a-Al0.9Sc0.1O0.91N0.39 on a 4H-SiC substrate / r2SCAN with hybrid band edges (remark: a learned potential made the glass) / hole barrier: 1.60 eV
Fd-3m HfW2(110) contact on F-43m ScPtSb(110) / r2SCAN+rVV10 with HSE06 band edges (remark: this method failed a lab check: a barrier's change between two metals on one substrate) / electron barrier: 0.897 eV / hole barrier: -0.120 eV
Pm-3m HfRu(110) on F-43m ScPtSb(110) / r2SCAN+rVV10 (remark: this method failed a lab check: work of separation) / work of separation: 3.64 J/m²
1L-WSe2 on a PtTe electrode / r2SCAN+rVV10 with HSE06 band edges (remark: this method failed a lab check: a barrier's change between two contacts, against spectra) / electron barrier: 1.25 eV / hole barrier: 0.499 eV
Fm-3m TbAs(100) on Pm-3m SrTl(111) / r2SCAN+rVV10 / work of separation: 1.12 J/m² / shortest distance across: 2.80 Å / contact potential: 0.433 eV
F-43m InAs(110) grown on F-43m ZnS(110) / r2SCAN+rVV10 / work of separation: 0.384 J/m² / shortest distance across: 2.33 Å / interface dipole: -0.214 eV
P-6m2 NbN(10-10) grown on P63/mmc Cr2AlC(0001) / r2SCAN+rVV10 / work of separation: 4.18 J/m² / shortest distance across: 1.89 Å / contact potential: 0.937 eV
monolayer MgI2 stacked on monolayer ZrSe2 / r2SCAN+rVV10 / binding energy: 10.9 meV/Å² / spacing: 3.69 Å / interface dipole: -0.124 eV